{"compound": "XeF2N2O4(010) slab", "space_group": "P-1, #2", "method": "r2SCAN+rVV10", "surface energy σ [J/m^2]": 0.17}
{"compound": "ordered Cd0.5Zn0.5Te(110) slab", "space_group": "I-42d, #122", "method": "r²SCAN", "surface energy σ [J/m^2]": 0.29}
{"compound": "antiperovskite InHo3N(210) slab", "method": "r²SCAN", "surface energy σ [J/m^2]": 1.55}
{"compound": "S2N2", "space_group": "P21/c", "system": "(011) surface", "method": "r2SCAN+rVV10", "surface energy σ [J/m^2]": 0.17}
{"compound": "Fe8Mn(02-21) slab", "space_group": "R-3, #148", "method": "r²SCAN", "surface energy σ [J/m^2]": 2.41}
{"compound": "PbHfB2O6(0001) slab", "space_group": "R-3, #148", "method": "r²SCAN", "remark": "may be polar", "surface energy σ [J/m^2]": 1.65}
{"compound": "KBa3Bi4O12", "space_group": "Pmm2", "system": "(101) surface", "method": "r²SCAN", "surface energy σ [J/m^2]": 0.75}
{"compound": "tetragonal Mn2B", "space_group": "I4/mcm", "system": "(211) surface", "method": "r²SCAN", "surface energy σ [J/m^2]": 2.56}
{"compound": "ZrHo2CaN4(100) slab", "space_group": "Fmm2, #42", "method": "r²SCAN", "surface energy σ [J/m^2]": 2.26}
{"compound": "IrSc3O(130) slab", "space_group": "Cmcm, #63", "method": "r²SCAN", "surface energy σ [J/m^2]": 1.28}
{"compound": "Zn2Cu10Ca(011) slab", "space_group": "Fmmm, #69", "method": "r²SCAN", "surface energy σ [J/m^2]": 1.36}
{"compound": "antimonselite (antimony(III) selenide)", "system": "(301) facet", "method": "r2SCAN+rVV10", "surface energy σ [J/m^2]": 0.26}
{"compound": "MnSb3(211) slab", "space_group": "Im-3, #204", "method": "r²SCAN", "surface energy σ [J/m^2]": 0.53}
{"compound": "Ni2SmGe2(105) slab", "space_group": "I4/mmm, #139", "system": "without spin polarization", "method": "r²SCAN", "surface energy σ [J/m^2]": 1.35}
{"compound": "HfFe6Ge6-type Mn6GdGe6(10-11) slab", "method": "r²SCAN", "surface energy σ [J/m^2]": 1.34}
{"compound": "YBiO4", "space_group": "P2/c", "system": "(111) surface", "method": "r²SCAN", "surface energy σ [J/m^2]": 1.01}